First-principles data

Within r2SCAN+rVV10//rev-vdW-DF2, Ru(CH3C(O)CHC(CH2)O)(acac)2 adsorbed on Ru(10-15) (acac: acetylacetonate) (remark: the same calculation in rev-vdW-DF2 missed its lab check) is found to have a reaction energy to form it from solid ruthenium and gaseous CH$_{4}$, H$_{2}$O and H$_{2}$ of 12.36 eV.

Within HSE06 (relaxed in HSE06), interstitial oxygen in amorphous InGaZnO$_{4}$ quenched at 270 K/ps (at a site where it rests at charge 0 as a peroxide ion, with O bonded to Ga at 2.10 Å, In at 2.19 Å, Ga at 2.28 Å, and O bonded to In at 2.22 Å, In at 2.24 Å, Fermi level at the conduction band minimum, against ½O2) (remark: a learned potential made the glass; not checked against measurements, and a related check on crystals missed; one site in one model; includes a lasting rearrangement of the glass) is found to have a formation energy of the defect in the -1 charge state of -0.02 eV and a formation energy of the defect in the -2 charge state of -1.37 eV.